{"compound": "intermetallic LaFe", "space_group": "Cmcm", "system": "at the lattice parameters of LaPd", "method": "DFT-HSE06", "calculated band gap [eV]": 0.00}
{"compound": "intermetallic Ir3Co", "space_group": "I4/mmm", "system": "-1% uniaxial deformation along [001]", "method": "DFT (LDA)", "calculated band gap [eV]": 0.00}
{"compound": "In2SnAs (indium tin arsenide)", "space_group": "P6_3/mmc", "method": "DFT-PBEsol", "calculated band gap [eV]": 0.00}
{"compound": "CaRuAs", "space_group": "P4/nmm", "method": "BEEF-vdW", "calculated band gap [eV]": 0.00}
{"compound": "SrAg2SnS3Se", "space_group": "P1", "system": "-0.75% uniaxial deformation along [010]", "method": "DFT-HSE06", "calculated band gap [eV]": 1.10}
{"compound": "Bi2Te3", "space_group": "P-3m1", "system": "+2% biaxial strain in the (0001) plane, other dimensions held", "method": "PBE0", "calculated band gap [eV]": 1.62, "measured": "unstrained Bi2Te3 (phase not stated): band gap 0.13 eV (single crystal, 298 K, indirect, from absorption edge shape, optical transmission)"}
{"compound": "Sc3GaAl4N8 (scandium gallium aluminum nitride)", "space_group": "Cm", "system": "ε_biax = +2% in the (010) plane", "method": "MS-B86bl", "calculated band gap [eV]": 3.18}
{"compound": "Ruddlesden-Popper Ba2ZrO4", "method": "DFT-HSE06", "calculated band gap [eV]": 4.63}
{"compound": "ordered TiIn0.8Al0.2", "space_group": "P4/mmm", "method": "OFR2", "calculated band gap [eV]": 0.00}
{"compound": "Zn6SSe4Te", "space_group": "P3m1", "method": "DFT-PBEsol", "calculated band gap [eV]": 0.37}
{"compound": "SrO (strontium oxide)", "space_group": "P6_3/mmc", "system": "ε_biax = +1% in the (11-20) plane", "method": "DFT-HSE06", "calculated band gap [eV]": 4.47, "measured": "unstrained SrO (Fm-3m): band gap 5.8 eV"}
{"compound": "TmNiGe (thulium nickel germanide)", "space_group": "P6_3/mmc", "method": "HISS", "calculated band gap [eV]": 0.00}